PET-OMat-S (machine-learned potential) gives PbSiC₂ (P3m1) (ε_biax = -0.5% in the (101̄0) plane) a V/N of 14.3 Å³ per atom.
GLLB-SC gives PbSiS₄ (I4̄) (P = 1.5 GPa) a me* of 0.49 mₑ.
PBEsol gives GeTiO₃ (Pm3̄m) a min. optical phonon freq. at Γ (imag. as negative) of -243.4 cm-1, a relative permittivity εr (electronic contribution, averaged over directions) of 9.740, an orientationally averaged refractive index in the long-wavelength limit of 3.121 and a ne − no of 0.000.
LDA predicts that CuGaBr₄ (C2/m) (-0.5% axial strain in the [010] direction) has a V/N of 22.5 Å³ per atom.
PBE predicts that GeAl₂ (P3̄m1) has a min. optical phonon freq. at Γ (imag. as negative) of 65.99 cm-1.
PBE gives InGaAlSb₃ (P3m1) a min. optical phonon freq. at Γ (imag. as negative) of 37.62 cm-1.
GFN1-xTB (tight binding) gives pyrite-type TiO₂ a compression modulus of 158 GPa. Measurements on TiO2 (tetragonal) find a bulk modulus of 206 GPa (polycrystal, 293 K).
PBE gives HfTaNb₂C₄ (Cmmm) (P = 4.5 GPa) an average DOS within approximately ±0.2 eV of the Fermi level of 0.327 states/eV per atom.